* NiC4N6 [P42/mnm]: r2SCAN average net Bader charge per Ni atom 1.37 e, average net Bader charge per C atom 1.78 e, average net Bader charge per N atom -1.42 e
* Pa1 Rb2 S6 Y2 [C2/m, #12]: r2SCAN+rVV10 effective mass of electrons at an angle of 7° to the normal of the (100) plane 1.5 m_e, electron effective mass along b 1.5 m_e, electron m* at 7° relative to the c axis 1.6 m_e
* B2 Ni1 Ru5 Sc2 [P4/mbm, #127]: r2SCAN average QTAIM atomic volume of Sc 9.5 Å3, average QTAIM atomic volume of Ni 11.6 Å3, average QTAIM atomic volume of Ru 16.2 Å3, average QTAIM atomic volume of B 7.8 Å3
* Cl4 Li6 O1 [R-3c, #167]: r2SCAN volume 15 A^3/atom